{"formula": "a free-standing (0001) film of 2 cation layers cut from wurtzite (P63mc) ZnO", "case": "2×2 cell, with 2 × (OH⁻ added on the positive face and H⁺ added on the negative face) per 36 Å² cell", "xc": "r2SCAN on r2SCAN+rVV10 geometries", "remark": "not checked against measurements; sensitive to the arrangement of H", "vacuum level of the positively polarized surface relative to the negatively polarized surface [eV]": -0.99}
{"formula": "amorphous Ga-Zn oxide (Ga:Zn = 1:1)", "case": "O atom (bonded to 2 Ga and 1 Zn at 1.79 to 1.95 Å), defect-free, quenched sample 1", "xc": "r2SCAN with semicore states", "remark": "such values missed their lab check; a learned potential made the glass", "NQCC C_Q for ¹⁷O [MHz]": 5.26}
{"formula": "F impurity at the coincidence interface of (111)-oriented Cu and (0001)-oriented Ru", "case": "most stable site, 1 solute atom per 0.72 nm² of interface area, commensurate at 13:12 surface cells, rotation 16.1°, ε(Ru) = -2.7% and -2.7%", "xc": "DFT (r2SCAN)", "remark": "an idealized interface, with no sites tried inside the Ru", "r_min(F–Ru) measured from the solute [Å]": 2.15, "r_min(F–Cu) measured from the solute [Å]": 2.43, "Bader charge of the F solute [e]": -0.75, "Voronoi atomic volume of segregated F [Å^3]": 12.5}
{"formula": "Si-alloyed polar Pca2₁ Hf₀.₅Zr₀.₅O₂ with Si on 6.25% of cation sites", "case": "(001) thin film, in-plane biaxial strain -3%, one Hf₁₅Zr₁₅Si₂O₆₄ quasirandom supercell, homogeneous ferroelectric switching with the path passing through the tetragonal polymorph", "xc": "r2SCAN+rVV10", "remark": "not checked against measurements", "polarization switching barrier [meV per formula unit]": 87.2, "ΔE between final and initial polarization states, E_final − E_initial, with dopants kept on their original sites [meV per formula unit]": 20.2, "half of the polarisation reversal 2P_s along the c-axis [μC/cm2]": 57.2}
{"formula": "IrAl", "sg": "Pm-3m", "case": "free-standing 1.06 nm thick (110) film, 5 atomic layers, with 7.9 H atoms/nm² adsorbed in an ordered layer on the top face, 300 K, current along [001]", "xc": "RPBE on rescaled r2SCAN geometries", "remark": "not checked against measurements", "conductance per unit width in the ballistic limit [G₀/nm]": 8.48, "ballistic conductance normalised to cross-sectional area [×10¹⁵ S/m²]": 0.613, "Sharvin conductance per unit area relative to the bulk value": 1.78, "bulk-normalized conductivity (CRTA, same τ as bulk)": 1.72, "ballistic conductance normalised by that of the bare film for the same transport direction": 0.790}
{"formula": "1,3-c-C6H8 adsorbate on Ir(111)", "case": "chd: 1,3-cyclohexadiene", "xc": "RPBE//rev-vdW-DF2", "remark": "the same calculation in rev-vdW-DF2 missed its lab check on binding energies", "harmonic Gibbs free energy of adsorption at 10 Pa and 200 °C [eV]": 0.61, "harmonic Gibbs free energy of adsorption at 10 Pa and 300 °C [eV]": 0.91, "harmonic Gibbs free energy of adsorption at 10 Pa and 400 °C [eV]": 1.20}
{"formula": "gaseous SbOBr2", "case": "name: dibromooxoantimony", "xc": "ωB97M-V//ωB97X-D3(BJ)", "remark": "not checked against measurements; not a one-electron transition, so may not be a spectrum's first strong band", "vertical ionization energy [eV]": 10.20}
{"formula": "gas-phase dissociation C2F6⁻ (much stretched) → C2F5 + F⁻", "case": "parent molecule: hexafluoroethane", "xc": "ωB97M-V//ωB97X-D3(BJ)", "remark": "not checked against measurements; the ion is at best metastable", "0 K dissociation energy [eV]": 1.09}
{"formula": "GaN(112̄0) clean surface", "case": "neutral Al atom on Ga's site, surface cell area 1.14 nm²", "xc": "r2SCAN+rVV10", "Bader charge of the Al atom (in the top atomic layer) [e]": 2.44, "Bader charge of the Al atom (in the second atomic layer) [e]": 2.50, "Bader charge of the Al atom (in the third atomic layer) [e]": 2.49, "Bader charge of the Al atom (in the fourth atomic layer) [e]": 2.50, "Bader charge of the Al atom (in the fifth atomic layer) [e]": 2.50}
{"formula": "the aqueous cleavage of the W-O bond of WO2(OH)-OWO2OH (a cluster model of WO3) by HF", "case": "3 further explicit waters, etchant at 1 mol/L, a path on which the metal first binds the new group", "xc": "ωB97M-V/C-PCM//B3LYP-D4", "remark": "this method missed its lab check; includes the metal's uptake of water; the metal may hold too few waters; forms with a further bridge, which can be much lower, were left out", "Gibbs free energy of the reactant complex relative to the separated reactants at 25 °C [kJ mol⁻¹]": -24.9, "G_rel of the intermediate after coordination of a new non-water ligand to the metal and before bond cleavage (25 °C, reference: separated reactants) [kJ mol⁻¹]": -71.9, "Gibbs free energy of TS2 (W–O bond cleavage) relative to the separated reactants at 25 °C [kJ mol⁻¹]": -18.9, "ΔG(separated reactants → product complex) at 25 °C [kJ mol⁻¹]": -12.2}
{"formula": "C₆H₆ overlayer on W(110)", "case": "1.78 nm² surface supercell", "xc": "rev-vdW-DF2", "remark": "at best metastable in rev-vdW-DF2; a forced packing, past saturation", "work function Φ at 3.4 nm⁻² [eV]": 3.47, "mean atoms-in-molecules (Bader) net charge per adsorbate at 3.4 per square nanometre [e]": -0.96}
{"formula": "the reaction CO* → C* + O* on Co(0001)", "xc": "rev-vdW-DF2", "remark": "not checked against measurements", "Δ_rE for separately adsorbed species [eV]": 0.54}
{"formula": "the reaction CHNC(CH3)NC* → CNC(CH3)NC* + H* on Ru(10-15)", "xc": "harmonic transition-state theory on RPBE//rev-vdW-DF2", "log₁₀ of the forward rate constant k_f (s⁻¹) at 200 °C": 12.5, "log₁₀ of the forward rate constant k_f (s⁻¹) at 300 °C": 12.8, "log₁₀ of the forward rate constant k_f (s⁻¹) at 400 °C": 13.0, "lg(k_rev/s⁻¹) at 300 °C, site-normalised, unit coverages": 6.2}
{"formula": "α-Al₂O₃", "case": "H_O center, charge state +1, free-carrier scattering neglected, defect concentration 1 × 10²⁰ cm⁻³, directionally averaged", "xc": "HSE06 (partly with r2SCAN force constants) + T-matrix and Boltzmann transport", "remark": "the same calculation in r2SCAN missed its lab check on dopants that give free carriers; the defect's scattering is probably a little low", "relative lowering of the 300 K lattice thermal conductivity [%]": 8.5, "added lattice thermal resistivity Δ(1/κ_L) at 300 K [m K/kW]": 2.5}
{"formula": "otherwise H-covered Si(001)-2×1, with its top layer of Ge", "case": "reaction AsHC(CH3)3* → AsH2* + CH2C(CH3)2(g) (β-hydride elimination; the group's β H atom goes to the As atom that bore the alkyl) at the two atoms of one dimer (Ge-AsHC(CH3)3 and Ge-H), 2.36 nm² cell", "xc": "HSE06-D3(BJ)//r2SCAN+rVV10", "remark": "not checked against measurements", "net reaction energy to the desorbed, separated products [eV]": 1.24, "ΔE(ads. products), pre-desorption reaction energy [eV]": 1.00, "energy cost of desorbing the gaseous product from the surface [eV]": 0.24}
{"formula": "parallel-stacked bilayer WSi₂N₄ (AbBcBbA BcCaCcB)", "case": "stacking order: bottom → top, anions: uppercase", "xc": "HSE06-D3(BJ) on r2SCAN+rVV10 geometries", "remark": "not checked against measurements", "dipole potential step (upper vacuum relative to lower vacuum) [mV]": 129.3}